Simulation summary

PET-OMat-S (machine-learned potential) gives Ba2MnZn2As2O2 [I4/mmm] (biaxial ε∥ = -1%, (001) plane) (remark: without LO-TO splitting) a top optical phonon of 434 cm-1. MACE-MPA-0+D3(BJ) (machine-learned potential) gives AcScTeO6 [P312] ([0001] axis strained by +2%, remaining dimensions unchanged) (remark: without LO-TO splitting) a top optical phonon of 669 cm-1. PET-OMAD-S (machine-learned potential) gives Sr2BaBN3 [P4/mmm] (remark: without LO-TO splitting) a top optical phonon of 1628 cm-1. PBEsol gives Ag2InF5 [Immm] (remark: without LO-TO splitting) a top optical phonon of 564 cm-1. r2SCAN predicts that InScCu2O2Te2 [P4mm] (remark: without LO-TO splitting) has a top optical phonon of 498 cm-1. r2SCAN gives Ga3AlN2P2 [P3m1] (lattice fixed to that of Ga3AlN2As2) (remark: without LO-TO splitting) a top optical phonon of 581 cm-1. PET-MAD-S 1.6 (machine-learned potential) gives NbTi2Mo [Fm-3m] (remark: without LO-TO splitting) a top optical phonon of 247 cm-1. PBEsol gives CaMgSe2 [R-3m] (remark: without LO-TO splitting) a top optical phonon of 285 cm-1. rVV10 gives WOCl4 [I4] (remark: without LO-TO splitting) a top optical phonon of 770 cm-1. PET-OMAD-S (machine-learned potential) predicts that CdZn4S5 [R3m] (on the lattice of CdZn4Se5) (remark: without LO-TO splitting) has a top optical phonon of 289 cm-1. SevenNet-0 (machine-learned potential) gives CsAuPbTe2 [Cmme] (lattice fixed to that of CsAuCdTe2) (remark: without LO-TO splitting) a top optical phonon of 164 cm-1. PBEsol gives In3Ga3As2Sb4 [P3m1] (remark: without LO-TO splitting) a top optical phonon of 241 cm-1. PET-OMAD-S (machine-learned potential) predicts that Cd3Hg3Se5Te [P3m1] (remark: without LO-TO splitting) has a top optical phonon of 186 cm-1. r2SCAN gives Ga2GeS [R-3m] (lattice fixed to that of Sc2GeS) (remark: without LO-TO splitting) a top optical phonon of 167 cm-1. PBEsol predicts that K2HgSnTe4 [I-42m] (lattice fixed to that of Rb2HgSnTe4) (remark: without LO-TO splitting) has a top optical phonon of 181 cm-1. r2SCAN predicts that NaAg4Br5 [I4/mmm] (ε_biax = +1.6% in the (001) plane, all other strains zero) (remark: without LO-TO splitting) has a top optical phonon of 156 cm-1.